Compound	Symmetry	System	Method	Remark	Result
silicon	-	N_i–O_i complex, total magnetic moment 1 μB for q = 0 and 0 μB for q = -1	HSE06 + one-dimensional multiphonon theory	one charge is never the lowest (negative U); such values missed their lab check badly, and real capture can be far faster	σ_n(T = 300 K) for direct multiphonon capture of an electron at a defect of charge 0 2.4e-14 cm²; σ_n(T = 150 K) for direct multiphonon capture of an electron at a defect of charge 0 3.6e-14 cm²; σ_n(T = 450 K) for direct multiphonon capture of an electron at a defect of charge 0 1.8e-14 cm²; nonradiative electron capture coefficient at 300 K, direct multiphonon emission, for a center initially in charge state 0 5e-07 cm³/s; activation energy of the electron capture cross-section near 300 K, charge state 0 -0.02 eV
cubic boron arsenide	-	Mn_B defect, total magnetic moment 3 μB for q = +1 and 4 μB for q = 0	HSE06 + one-dimensional multiphonon theory	may be a broken-symmetry spin state; such values missed their lab check badly, and real capture can be far faster	σ_p (direct multiphonon, 300 K, q = 0) 1.3e-14 cm²; σ_p (direct multiphonon, 150 K, q = 0) 2.3e-14 cm²; σ_p (direct multiphonon, 450 K, q = 0) 8.8e-15 cm²; hole capture coefficient C_p at 300 K by direct multiphonon capture, initial charge state 0 2.2e-07 cm³/s; thermal activation energy of σ_p near 300 K, hole capture by the defect in charge state 0 -0.02 eV
β-Ga2O3	C2/m	Ti on Ga's site, on the Ga site with 6 O neighbours at a mean 2.00 Å, net spin 0 μB at charge +1 and 1 μB at charge 0	HSE06 + one-dimensional multiphonon theory	other routes probably dominate; such values missed their lab check badly, and real capture can be far faster	σ_n(T = 300 K) for direct multiphonon capture of an electron at a defect of charge +1 1.1e-15 cm²; σ_n(T = 150 K) for direct multiphonon capture of an electron at a defect of charge +1 2.1e-15 cm²; σ_n(T = 450 K) for direct multiphonon capture of an electron at a defect of charge +1 8.2e-16 cm²; nonradiative electron capture coefficient at 300 K, direct multiphonon emission, for a center initially in charge state +1 2.6e-08 cm³/s; activation energy of the electron capture cross-section near 300 K, charge state +1 -0.02 eV
polar orthorhombic hafnium oxide	Pca2_1	W_Hf defect, total magnetic moment 2 μB for q = 0 and 3 μB for q = -1	HSE06 + one-dimensional multiphonon theory	such values missed their lab check badly, and real capture can be far faster	σ_n(T = 300 K) for direct multiphonon capture of an electron at a defect of charge 0 5.3e-15 cm²; σ_n(T = 150 K) for direct multiphonon capture of an electron at a defect of charge 0 8.6e-15 cm²; σ_n(T = 450 K) for direct multiphonon capture of an electron at a defect of charge 0 3.8e-15 cm²; nonradiative electron capture coefficient at 300 K, direct multiphonon emission, for a center initially in charge state 0 4.5e-08 cm³/s; activation energy of the electron capture cross-section near 300 K, charge state 0 -0.02 eV
hexagonal La2O3	P-3m1	N on O's site, net spin 1 μB at charge +2 and 0 μB at charge +1	HSE06 + one-dimensional multiphonon theory	one charge is never the lowest (negative U); the host also self-traps holes; such values missed their lab check badly, and real capture can be far faster	σ_p (direct multiphonon, 300 K, q = +1) 9.8e-19 cm²; σ_p (direct multiphonon, 150 K, q = +1) 8.5e-20 cm²; σ_p (direct multiphonon, 450 K, q = +1) 3.7e-18 cm²; hole capture coefficient C_p at 300 K by direct multiphonon capture, initial charge state +1 7.6e-12 cm³/s; thermal activation energy of σ_p near 300 K, hole capture by the defect in charge state +1 0.09 eV
zinc oxide	-	P_O defect, total magnetic moment 0 μB for q = +5 and 1 μB for q = +4, metastable configuration at q = +5	r2SCAN + one-dimensional multiphonon theory with HSE06 coupling	it has rearranged away from the named sites; the same atoms are lower as another defect; one charge is never the lowest (negative U); an unsure charge correction; from an extrapolated curve; near or past the s-wave limit, so it only shows fast capture; such values missed their lab check badly, and real capture can be far faster	σ_n(T = 300 K) for direct multiphonon capture of an electron at a defect of charge +5 3.3e-11 cm²
gallium nitride	-	Ta_i defect, total magnetic moment 0 μB for q = +5 and 1 μB for q = +4	r2SCAN + one-dimensional multiphonon theory with HSE06 coupling	the same atoms are lower as another defect; an unsure charge correction; from an extrapolated curve; other routes probably dominate; such values missed their lab check badly, and real capture can be far faster	σ_n(T = 300 K) for direct multiphonon capture of an electron at a defect of charge +5 1.4e-20 cm²
rutile titanium dioxide	-	Ni_Ti defect, total magnetic moment 1 μB for q = -1 and 2 μB for q = -2	r2SCAN + one-dimensional multiphonon theory with HSE06 coupling	the carrier changes its orbital on the way; depends on the cell's size; the host also self-traps holes; from an extrapolated curve; other routes probably dominate; such values missed their lab check badly, and real capture can be far faster	σ_p (direct multiphonon, 300 K, q = -2) 6e-19 cm²
Si2N2O	Cmc21	Bi on Si's site, net spin 1 μB at charge -2 and 0 μB at charge -3, in a metastable form at charge -2	DD-r2SCAN + one-dimensional multiphonon theory with HSE06 coupling	it has rearranged away from the named sites; one charge is never the lowest (negative U); the same atoms are lower as another defect; one vibration describes it poorly; the repulsion is overstated; such values missed their lab check badly, and real capture can be far faster	σ_n(T = 300 K) for direct multiphonon capture of an electron at a defect of charge -2 3.7e-21 cm²
tetragonal strontium titanate	I4/mcm	Rh_Ti defect, total magnetic moment 1 μB for q = 0 and 0 μB for q = -1	HISS + one-dimensional multiphonon theory with HSE06 coupling	depends on the cell's size; may include a distortion of the host itself; from an extrapolated curve; other routes probably dominate; such values missed their lab check badly, and real capture can be far faster	σ_p (direct multiphonon, 300 K, q = -1) 1.5e-16 cm²
aluminum nitride	-	Ga_Al–Vac_N complex, total magnetic moment 0 μB for q = -1 and 1 μB for q = -2, metastable configuration at q = -1	HSE06 + one-dimensional multiphonon theory	a lower electronic state was found; the carrier changes its orbital on the way; other routes probably dominate; such values missed their lab check badly, and real capture can be far faster	σ_n(T = 300 K) for direct multiphonon capture of an electron at a defect of charge -1 2.5e-20 cm²; σ_n(T = 150 K) for direct multiphonon capture of an electron at a defect of charge -1 2.7e-21 cm²; σ_n(T = 450 K) for direct multiphonon capture of an electron at a defect of charge -1 6.8e-20 cm²; nonradiative electron capture coefficient at 300 K, direct multiphonon emission, for a center initially in charge state -1 5.2e-13 cm³/s; activation energy of the electron capture cross-section near 300 K, charge state -1 0.07 eV
hexagonal boron nitride	-	C_N defect, total magnetic moment 0 μB for q = +1 and 1 μB for q = 0	r2SCAN + one-dimensional multiphonon theory with HSE06 coupling	one charge would lose its carrier to a band; such values missed their lab check badly, and real capture can be far faster	σ_p (direct multiphonon, 300 K, q = 0) 1.6e-18 cm²
α-quartz SiO2	P3221	C on Si's site next to Ge on Si's site, net spin 1 μB at charge -1 and 0 μB at charge -2	HISS + one-dimensional multiphonon theory with HSE06 coupling	one charge is never the lowest (negative U); the same atoms are lower as another defect; the repulsion is overstated; such values missed their lab check badly, and real capture can be far faster	σ_n(T = 300 K) for direct multiphonon capture of an electron at a defect of charge -1 1.1e-18 cm²
bixbyite In2O3	Ia-3	Ir on In's site, on the In site with 6 O neighbours at a mean 2.18 Å, net spin 3 μB at charge +3 and 2 μB at charge +2	r2SCAN + one-dimensional multiphonon theory with HSE06 coupling	one charge would lose its carrier to a band; from an extrapolated curve; other routes probably dominate; such values missed their lab check badly, and real capture can be far faster	σ_n(T = 300 K) for direct multiphonon capture of an electron at a defect of charge +3 2.4e-20 cm²
cadmium telluride	-	Ta_Cd defect, total magnetic moment 1 μB for q = +2 and 2 μB for q = +1	HSE06 + one-dimensional multiphonon theory	other routes probably dominate; such values missed their lab check badly, and real capture can be far faster	σ_n(T = 300 K) for direct multiphonon capture of an electron at a defect of charge +2 9.3e-23 cm²; σ_n(T = 450 K) for direct multiphonon capture of an electron at a defect of charge +2 1.5e-20 cm²; nonradiative electron capture coefficient at 300 K, direct multiphonon emission, for a center initially in charge state +2 3.5e-15 cm³/s; activation energy of the electron capture cross-section near 300 K, charge state +2 0.36 eV; σ_p (direct multiphonon, 300 K, q = +1) 1.4e-22 cm²; σ_p (direct multiphonon, 150 K, q = +1) 1.3e-23 cm²
rutile germanium dioxide	-	Vac_O defect, total magnetic moment 0 μB for q = +2 and 1 μB for q = +1	r2SCAN + one-dimensional multiphonon theory with HSE06 coupling	one charge is never the lowest (negative U); other routes probably dominate; such values missed their lab check badly, and real capture can be far faster	σ_p (direct multiphonon, 300 K, q = +1) 1.1e-23 cm²